amorphous SiO₂ bearing 4.1 OH groups per square nanometer, C atom (in a molecule with no bond to the surface; bonded to 2 C and N) of intact adsorbed aniline, at a coverage of 0.69/nm² | r2SCAN ΔSCF on r2SCAN+rVV10 geometries (remark: its lab check passed, but had no case like this; one small patch, and a learned potential made the glass; the surface is metastable, as it has a lower form) | C 1s binding energy (referenced to the vacuum level of the adsorbate-free surface, calibrated to one measured line) 291.22 eV
the reaction B2* → 2 B* on Al-terminated RuAl(100) | r2SCAN+rVV10//rev-vdW-DF2 (remark: not checked against measurements) | reaction energy relative to isolated adsorbed species, without coadsorbate interactions 1.69 eV
polar orthorhombic (Pca21) ZrO₂ with Y on 6.25% of the cation sites and Nb on 6.25% of the cation sites, zero pressure, one Zr₂₈Y₂Nb₂O₆₄ SQS | r2SCAN+rVV10 | crystal density 6.009 g/cm³ | effective polar optical phonon frequency 299 cm^-1
gas-phase dissociative electron attachment e⁻ + SiEtCl3 → SiEtCl2 + Cl⁻ | r2SCAN-D4//ωB97X-D3(BJ) (remark: not checked against measurements) | Eth (thermochemical, 0 K) 1.11 eV
aqueous wet-etch step in which HF breaks the Ge-H bond of GeH(GeH₃)F-H (a cluster model for germanium), associative attack at 1 molar etchant, with 3 more water molecules included explicitly | PBE0-D3(BJ)/SMD//B3LYP-D4 (remark: this method missed its lab check) | free energy of the pre-reaction complex with respect to the isolated reactants at 25 °C 23.8 kJ/mol | Gibbs energy of the addition intermediate at 25 °C measured from the isolated reactants 45.7 kJ/mol | ΔG_TS2 (Ge-H breaking + H transfer, T = 25 °C, relative to the free reactants) 118.8 kJ/mol | product-complex free energy at 25 °C, referenced to the free reactants 10.0 kJ/mol
bare Mo(110) surface, reaction [C4H9S]* + Mo(NtBu)2(NMe2)2 → NMe2* + [C4H9S]Mo(NtBu)2(NMe2) (Mo(NtBu)2(NMe2)2 = bis(tert-butylimido)bis(dimethylamido)molybdenum) at a full inhibitor layer of butanethiol (bound by BuSH → C4H9S* + ½ H2; 5.9 per nm²), less one molecule per cell,, simulation cell cross-section 1.54 nm² | r2SCAN+rVV10 (remark: not checked against measurements; an inhibitor lifts off the surface, over an unknown barrier; from a constrained structure, not a true saddle) | transition-state energy relative to the separated reactants 5.62 eV
cubic Y₂O₃ in Ia-3, N at an interstitial site (Nᵢ) | r2SCAN | nearest-neighbour N–O distance, charge state +3 1.30 Å | nearest-neighbour N–O distance, charge state +2 1.37 Å | nearest-neighbour N–O distance, charge state -1 1.48 Å
hydroxylated rutile SnO2(110), with 4.7 terminal OH and 4.7 bridging OH per nm², reaction O-H* + SnCl4 → O-SnCl3* + HCl (first ligand exchange), 1.29 nm² cell | rev-vdW-DF2//r2SCAN+rVV10 (remark: r2SCAN+rVV10 missed its lab check on barriers; a higher saddle may lie on the way; no saddle was found; sensitive to the slab's thickness) | activation energy from the adsorbed state 0.92 eV | overall activation energy, largest rise from any state to a later one, with desorption included 0.92 eV